Calculated properties

| Formula | Symmetry | Case | Theory | Remark | Result |
|---|---|---|---|---|---|
| HCl on Ni-terminated δ-Ni2Si(100) (b < a < c setting) with 2.9 PF3 nm⁻² preadsorbed | - | A = 1.05 nm² | rev-vdW-DF2 | - | net adsorbate charge (Bader partitioning of the electron density) 0.07 e; Δφ on adsorption -0.36 eV; maximum harmonic vibrational wavenumber of the adsorbate 2729 1/cm |
| hafnium zirconate (HfZrO4) | Pc | Al substituting for Hf paired with Ga substituting for Hf (AlHf–GaHf), polar orthorhombic phase, Hf and Zr in alternate (001) planes, charge -1, spin 1/2, about C1 symmetry, nucleus: Zr with 7 O at 2.02 to 2.31 Å, 2.22 Å from the atom with the most spin | HSE06 hybrid DFT | this charge is never the stable one; the isotropic part lacks core polarization | ⁹¹Zr anisotropic hyperfine coupling constant b (A∥ = a + 2b) -0.52 MHz |
| Hf0.5Zr0.5O2 (polar orthorhombic, No. 29) doped with Ta on 12.5% of cation sites and N on 6.25% of anion sites | - | at zero stress, single quasirandom Hf14Zr14Ta4O60N4 supercell without domain walls, tensor axes: 1 long axis, 3 along P (P = 0 in fluorite) | DFT (PBEsol) | not checked against measurements | piezoelectric strain constant d33 -1.3 pm/V; piezoelectric strain constant d31 -3.2 pm/V; piezoelectric strain constant d32 -2.3 pm/V; piezoelectric strain constant d15 -3.8 pm/V; piezoelectric strain constant d24 8.9 pm/V; substrate-clamped piezoelectric response d33,f along c -3.09 pm/V |
| gaseous Fe(dmbd)(CO)3 | - | name: tricarbonyl(2,3-dimethylbutadiene)iron | binary-encounter-Bethe (BEB) theory on G0W0 levels//ωB97X-D3(BJ) | not checked against measurements | ⟨σ_ion v⟩ for Maxwellian electrons at kT_e = 2 eV 8.2e-16 m³/s; ⟨σ_ion v⟩ for Maxwellian electrons at kT_e = 3 eV 5.6e-15 m³/s; ⟨σ_ion v⟩ for Maxwellian electrons at kT_e = 5 eV 3.5e-14 m³/s; ⟨σ_ion v⟩ for Maxwellian electrons at kT_e = 10 eV 1.8e-13 m³/s |
| β-Si3N4(0001) with 6.0 × 10¹⁴ NH2/cm² and 6.0 × 10¹⁴ NH/cm² | - | etch step (*N)2(*NH)Si(OCH3) + HCl(g) → (*N)2(*NH)SiCl + CH3OH(g) (HCl replacing OCH3), in-plane cell area of 1.50 nm² | RPBE//r²SCAN+rVV10 | not checked against measurements | overall reaction energy (isolated reactants to isolated products) -0.20 eV; reaction energy ΔEr (free reactants to adsorbed products, desorption excluded) -0.20 eV; energy required to desorb the volatile reaction product 0.00 eV |
| TaC | Fm-3m | free-standing 2.97 nm thick (111) film, 23 atomic layers, both faces Ta-terminated, 300 K, current along [10-1] | r2SCAN meta-GGA | not checked against measurements | G_ball/W (ΔEF = -0.2 eV) 23.6 G₀/nm; G_ball/W (ΔEF = -0.1 eV) 22.9 G₀/nm; G_ball/W (ΔEF = +0.1 eV) 20.3 G₀/nm; G_ball/W (ΔEF = +0.2 eV) 23.3 G₀/nm |
| iridium (Ir) | Fm-3m | cleavage fracture on a (111) plane decorated with Si_Ir substitutional defects, 3.91 Si atoms/nm² (1 per 4 primitive surface cells), charge-neutral supercell, cleaved between atomic layers 2.22 Å apart | RPBE on rescaled r²SCAN geometries | not checked against measurements | change in rigid work of separation per Si atom relative to the pure crystal -0.44 eV; maximum traction under rigid separation (estimated at the r2SCAN peak-traction opening) 34.3 GPa; estimated change in peak cohesive stress (σ_max − σ_max,pure)/σ_max,pure at the r2SCAN peak-traction opening -8.0 % |
| a-InGaZnO4 | - | In atom (bonded to 5 O; 3.68 Å from the defect) at an O vacancy with one H 3.5 Å away (charge -1; as H on metal; the missing O was bonded to 3 In and 1 Ga; the metals nearest to the vacant site are In at 1.6 Å, In at 1.8 Å, In at 2.2 Å, Zn at 3.5 Å and Ga at 3.6 Å) | r2SCAN meta-GGA | such values missed their lab check, which had only other elements; a learned potential made the glass; metals trap two of the electrons, and in HSE06 such forms are almost never as stable as charge +1 | indium-115 quadrupolar coupling C_Q -122 MHz; electric field gradient asymmetry parameter 0.68 |